DFT results

Calculations on Ga_Nb in niobium trialuminide (NbAl₃) (I4/mmm, tetragonal) with PBEsol on r2SCAN geometries (remark: not checked against measurements) yield a solution energy of Ga relative to bulk Ga and bulk Nb of 3.25 eV. Calculations on Li_Nb in niobium metal (Nb) (Im3̄m, cubic) with optB86b-vdW on r2SCAN geometries (remark: not checked against measurements) yield a Li defect formation energy (reference: elemental bulk Li) of 1.36 eV.